We ran rev-vdW-DF2 on Mo(N(CH3)2)3(NH2) adsorbed on Mo/N-terminated β-Mo2N(001) and found that its shortest bond from adsorbate Mo to surface Mo is 2.76 Å, its shortest N–Mo bond length between adsorbate and surface is 2.13 Å, its longest molybdenum-nitrogen bond length in the adsorbate is 2.23 Å, its longest carbon-nitrogen bond length in the adsorbate is 1.48 Å and its molybdenum–carbon bond length in the adsorbate is 2.65 Å.

When an O atom (bonded to 3 In at 2.15 to 2.21 Å) in amorphous InGaZnO_x (In/Ga/Zn molar ratio 5/1/6) (defect-free, quenched sample 4) is calculated with HSE06 on r2SCAN geometries (remark: such values missed their lab check; a learned potential made the glass), the NQCC C_Q for ¹⁷O is 2.93 MHz.

When an O atom (bonded to 3 In and 1 Ga; 3.43 Å from the defect) at interstitial H (charge +1; as a hydroxyl; nearest metals In at 2.6 Å, In at 2.6 Å, In at 2.9 Å, In at 3.2 Å and Ga at 3.4 Å) in amorphous indium gallium oxide with an atomic In:Ga ratio of 2:1 is calculated with HSE06 on r2SCAN geometries (remark: such values missed their lab check; a learned potential made the glass), the NQCC C_Q for ¹⁷O is -2.47 MHz.

We ran r2SCAN ΔSCF on a Zn atom (neighbours O at 1.94, 1.96, 1.97 and 1.99 Å; nearest metal In at 3.07 Å; 2.01 Å from the defect) at an O vacancy (charge +2; the missing O was bonded to 1 Ga and 2 Zn; nearest metals Zn at 2.0 Å, Ga at 2.1 Å, Zn at 2.3 Å, In at 3.5 Å and Ga at 3.6 Å) in amorphous InGaZnO_x (In/Ga/Zn molar ratio 4/2/3) (remark: not checked against measurements; a learned potential made the glass; without the cell's charged background, about 0.2 eV higher per unit of positive charge) and found that its zinc 2p core-level binding energy minus its mean value in the film without defects is 0.16 eV.

We ran harmonic transition-state theory on r2SCAN+rVV10//rev-vdW-DF2 on the reaction Mo((CH3)3CN)2(N(CH3)2)2* + H* → Mo((CH3)3CN)2(N(CH3)2)* + HN(CH3)2* on Mo(110) precovered with 4.6 H per nm² (1.75 nm² cell) (remark: the same calculation in rev-vdW-DF2 missed its lab check on clean surfaces' barriers; the barrier may be too low, as DFT didn't follow the whole path; DFT didn't follow the whole path; may be too fast, as any rise to the separated fragments isn't counted) and found that its log10 k_fwd (s⁻¹ per site, unit coverages) at 200 °C is -4.5, its log10 k_fwd (s⁻¹ per site, unit coverages) at 300 °C is -1.3 and its log10 k_fwd (s⁻¹ per site, unit coverages) at 400 °C is 0.9.

When the gas-phase dissociation ZrF4(NMe3)⁺ (in loosely held pieces) → ZrF4⁺ + NMe3 is calculated with ωB97M-V//ωB97X-D3(BJ) (remark: not checked against measurements), the E_diss at 0 K is 6.33 eV.

We ran ωB97M-V//ωB97X-D3(BJ) on the gas-phase dissociative electron attachment e⁻ + MoMeF3 → MoF3⁻ + CH3 (remark: not checked against measurements; a ground state's spin is unsure) and found that its minimum energy thermochemically required for the reaction at 0 K is 1.06 eV.

We ran harmonic transition-state theory on r2SCAN+rVV10//rev-vdW-DF2 on the Co(PF2)(PF3)* fragmentation step giving Co(PF3)* + PF2* on a CoAl(110) slab with an Al/Co mixed termination (remark: the same calculation in rev-vdW-DF2 missed its lab check on barriers; the energy of spin polarization is rev-vdW-DF2's; may be too high, as its change with spin is borrowed; an earlier saddle may be higher; the slab's lower magnetic state isn't used) and found that its log10 of the forward rate constant in s⁻¹ at 200 °C is 4.6, its log10 of the forward rate constant in s⁻¹ at 300 °C is 6.0, its log10 of the forward rate constant in s⁻¹ at 400 °C is 7.0 and its log10(k_rev/s⁻¹) at 300 °C, per site at unit coverages is 5.2.

We ran ωB97X-D3(BJ) on gaseous [(AlBr3)2]⁻ (doublet, rearranged, anion of: aluminium tribromide dimer) and found that its least positive Hirshfeld partial charge among the aluminum atoms is 0.22 e, its most positive aluminum Hirshfeld atomic charge is 0.23 e, its Hirshfeld charge q(Br) per atom is -0.24 e, its Hirshfeld spin population per Al atom is 0.30 and its Hirshfeld spin population per Br atom is 0.07.

When dysprosium- and fluorine-doped TiO2 anatase (1 Dy in place of titanium and 1 F in place of oxygen in 8 formula units) (lowest arrangement found, stress-free, space group Cm) is calculated with r2SCAN+rVV10 (remark: not checked against measurements; the anatase cell is probably only metastable; 4f levels left out), the normalized projection of the VBM onto O atoms is 0.94 and the Ti character of the CBM is 0.98.

When ZrO2:Si (12.5 cat%) in the monoclinic P21/c phase (stress-free, one quasi-random Zr28Si4O64 cell) is calculated with r2SCAN+rVV10 (remark: the monoclinic phase is strongly distorted; a more distorted form of the stress-free monoclinic phase is lower), the monoclinic angle β is 96.3 deg and the V per cation is 34.38 Å³.

We ran HSE06 (relaxed in HSE06) on chlorine interstitial (Cl_i) in amorphous In-Ga oxide with In:Ga = 3:1 (at a site where it rests at charge -1 as a chloride ion, with Cl bonded to In at 2.59 Å, In at 2.61 Å, In at 2.69 Å, In at 2.95 Å, Fermi level at the conduction band minimum, against ½Cl2) (remark: a learned potential made the glass; not checked against measurements; one site in one model; includes a lasting rearrangement of the glass) and found that its defect formation energy, q = -1 is -0.41 eV.

We ran PBEsol (partly with r2SCAN force constants) + T-matrix and Boltzmann transport on Ge_Sn in tetragonal rutile tin(IV) oxide (neutral, 1e20 defects/cm³) (remark: the same calculation in r2SCAN missed its lab check) and found that its average inverse relaxation time for phonon-defect scattering at 1.5 THz (force-constant change ΔK only) is 0.18 ns⁻¹, its average inverse relaxation time for phonon-defect scattering at 2 THz (force-constant change ΔK only) is 0.63 ns⁻¹, its average inverse relaxation time for phonon-defect scattering at 3 THz (force-constant change ΔK only) is 8.4 ns⁻¹, its average inverse relaxation time for phonon-defect scattering at 4 THz (force-constant change ΔK only) is 13 ns⁻¹, its average inverse relaxation time for phonon-defect scattering at 6 THz (force-constant change ΔK only) is 20 ns⁻¹ and its average inverse relaxation time for phonon-defect scattering at 8 THz (force-constant change ΔK only) is 48 ns⁻¹.

When solid Ir(C7H9O2)3 (C7H9O2 has SMILES CC(=O)C1=C([O-])CCC1) (molecular crystal, space group P21/c, 4 formula units per primitive cell, hypothetical packing copied from the Al analogue) is calculated with PBE0-D4//rev-vdW-DF2 (remark: the same calculation in rev-vdW-DF2 missed its lab check on differences between like compounds), the sublimation energy at 0 K without ZPE is 167.4 kJ mol⁻¹, the approximate solid-to-gas enthalpy change at 298 K (static energy change − 2RT) is 162.5 kJ mol⁻¹ and the change in D4 dispersion energy on sublimation (static, gas minus crystal) is 180.4 kJ mol⁻¹.

We ran ωB97M-V//ωB97X-D3(BJ) on the gas-phase dissociation Zr(MeCp)2Me(OMe)⁻ → Zr(MeCp)2(OMe) + CH3⁻ (remark: not checked against measurements; the ion is at best metastable) and found that its E_diss at 0 K is 2.46 eV.

We ran ωB97M-V//ωB97X-D3(BJ) on the gas-phase formation of Ga(CH3)2(OOH) and CH4 from Ga(CH3)3 and H2O2 by protonolysis and found that its Eckart tunneling correction factor for the highest transition state at 100 °C is 2.9, its Eckart tunneling correction factor for the highest transition state at 200 °C is 1.9, its Eckart tunneling correction factor for the highest transition state at 300 °C is 1.5 and its Eckart tunneling correction factor for the highest transition state at 400 °C is 1.4.

We ran HSE06 on r2SCAN geometries on a Zn atom (with a share of the trapped electrons; neighbours O at 1.90, 1.97 and 2.48 Å; nearest metal Zn at 2.68 Å; 1.4 Å from the defect) at an O vacancy (charge 0; the missing O was bonded to 1 In and 2 Zn; nearest metals Zn at 1.4 Å, In at 1.7 Å, Zn at 1.8 Å, In at 3.2 Å and Zn at 3.5 Å) in non-crystalline InGaZnO4 formed by cooling at 270 kelvin per picosecond (remark: such values missed their lab check; a learned potential made the glass; the structure isn't a minimum in HSE06) and found that its ⁶⁷Zn NMR quadrupolar coupling parameter C_Q is 42.4 MHz and its EFG tensor asymmetry is 0.34.

We ran PBE0-D3(BJ)//ωB97X-D3(BJ) on gaseous SiHClI2 (name: chlorodiiodosilane) and found that its first vertical ionization energy is 9.42 eV.

When CuSe2Tl (No. 122) (r2SCAN structure) is calculated with HSE06 + Boltzmann transport with a constant mean free path (remark: the same calculation in r2SCAN missed its lab check; its Fermi surface is small, so slight doping could change this greatly; it has a gap, or nearly one, in some functional, so may be no metal), the apparent carrier concentration from the magnitude of the mean Hall coefficient at 295 K is 0.000515 ×10²² cm⁻³ and the Hall-effect mobility at 295 K per nm of carrier mean free path is 19.6 cm²/(V s).

We ran HISS on V_O + N near the interface of a-SiO2 on a-InGaZnO4 (model 2) (0.5 Å into the amorphous InGaZnO4 from interface 1) (remark: one site in one model; a metastable level in HSE06; the glass itself may hold the carrier; includes a wider rearrangement of the stack; the same calculation in HSE06 missed its lab check) and found that its thermodynamic charge-state transition energy (+1/0) measured from the valence band top of amorphous InGaZnO4 is 0.97 eV.

We ran r2SCAN on an O atom (bonded to 2 In and 2 Zn; 3.82 Å from the defect) at interstitial H (charge +1; as a hydroxyl; nearest metals Zn at 2.3 Å, Zn at 2.4 Å, In at 2.6 Å, In at 2.6 Å and In at 2.8 Å) in amorphous InGaZnO_x (In/Ga/Zn molar ratio 3/1/2) (remark: such values missed their lab check; a learned potential made the glass) and found that its NQCC C_Q for ¹⁷O is -1.21 MHz and its EFG tensor asymmetry is 0.28.

When the rock-salt TaC(001) / hcp Ru(0001) junction (listed from the bottom up, matched at 3:5 surface cells, strained by up to 2.5%, each crystal's close-packed rows turned from the last one's by 14°) is calculated with r2SCAN (remark: this method missed its lab check; an idealized interface), the interfacial work of adhesion between the TaC underlayer and the Ru overlayer is 3.12 J/m^2.

We ran binary-encounter-Bethe (BEB) theory on Hartree-Fock orbitals with an ωB97M-V threshold on gaseous GeMeI3 (name: triiodo(methyl)germane) (remark: not checked against measurements) and found that its total electron ionization cross section at 10 eV is 0.137 Å², its total electron ionization cross section at 12 eV is 1.98 Å², its total electron ionization cross section at 15 eV is 5.82 Å², its total electron ionization cross section at 20 eV is 11.2 Å², its total electron ionization cross section at 30 eV is 17.4 Å² and its total electron ionization cross section at 50 eV is 21.0 Å².

When an unsupported (110) slab of rutile GeO2 (space group P42/mnm) containing 4 cation layers (2×1 cell, with 4 H2O taken up on each face per 36 Å² cell) is calculated with LDA on r2SCAN+rVV10 geometries (remark: the same calculation in r2SCAN+rVV10 missed its lab check), the surface energy γ (mean of both faces, relative to the crystal and free H2O at 0 K) is -1.4 J/m^2 and the binding energy per adsorbed H2O relative to the pristine film (negative for favorable binding) is -1.477 eV.

We ran r2SCAN+rVV10//rev-vdW-DF2 on the surface reaction H2O* + Cl* ⟶ HCl* + OH* on the Al/Ni-terminated NiAl(110) slab (remark: the same calculation in rev-vdW-DF2 missed its lab check; a lower minimum lies just before the saddle) and found that its activation barrier with respect to the separately adsorbed reactants is 0.94 eV.

When N on O's site in amorphous In-Ga-Zn oxide (In:Ga:Zn = 1:4:1) (at an O site originally bonded to Ga at 1.81 Å, Ga at 1.91 Å, In at 2.12 Å) is calculated with HISS (remark: a learned potential made the glass; not checked against measurements, and a related check on crystals missed; one site in one model), the energy of reaction of ½N2 with the oxygen vacancy of charge 0 to give a filled site of charge -1 (Fermi level at the bottom of the conduction band, negative if energetically favourable) is -1.29 eV and the energy of reaction of ½N2 with the oxygen vacancy of charge +2 to give a filled site of charge -1 (Fermi level at the bottom of the conduction band, negative if energetically favourable) is -0.97 eV.

When free-standing puckered SnS ML with S at one Sn site is calculated with rev-vdW-DF2 (remark: the same atoms are lower as another defect; one charge is never the lowest in HSE06 (negative U); such values missed their lab check), the (+1/0) thermodynamic transition level above the valence band edge is 0.10 eV, the (+1/0) thermodynamic transition level below the conduction band edge is 1.40 eV, the (+1/0) charge transition level relative to the vacuum level is -4.69 eV, the (0/−1) thermodynamic transition level above the valence band edge is 0.56 eV, the (0/−1) thermodynamic transition level below the conduction band edge is 0.95 eV and the (0/-1) charge transition level relative to the vacuum level is -4.24 eV.

When the reaction Hf(NMe2)4 → Hf(NMe2)3* + NMe2* (Hf(NMe2)4 = tetrakis(dimethylamido)hafnium) at a full inhibitor layer of 3-hexyne (bound by hexyne → C6H9* + ½ H2; 3.4 per nm²) on bare W(110) surface (1.48 nm² cell) is calculated with rev-vdW-DF2//r2SCAN+rVV10 (remark: not checked against measurements; from a constrained structure, not a true saddle), the transition-state energy relative to the separated reactants is 3.14 eV, the activation energy from the adsorbed state is 3.76 eV and the ΔETS = ETS(with inhibitor) − ETS(without inhibitor), best site on each surface is 6.14 eV.

When Si_C in tungsten hemicarbide (W2C) (No. 162) (the lowest of the inequivalent sites) is calculated with PBEsol on r2SCAN geometries (remark: not checked against measurements), the solution energy of Si relative to bulk Si and diamond is 3.53 eV.

When the gas-phase dissociative electron attachment e⁻ + FeMe → Fe + CH3⁻ is calculated with ωB97M-V//ωB97X-D3(BJ) (remark: not checked against measurements), the minimum energy thermochemically required for the reaction at 0 K is 1.85 eV.

When Hf interstitial impurity inside a free-standing octahedral (1T) HfSe2 monolayer is calculated with r2SCAN+rVV10+SOC (remark: such values missed their lab check), the (+2/+1) thermodynamic transition level above the valence band edge is 0.39 eV, the (+2/+1) thermodynamic transition level below the conduction band edge is 0.40 eV and the (+2/+1) charge transition level relative to the vacuum level is -5.33 eV.

When gaseous PhSH (name: benzenethiol) is calculated with r2SCAN-D4//ωB97X-D3(BJ) (remark: this method's mean absolute error is over its lab check's limit), the first vertical ionization energy is 8.12 eV.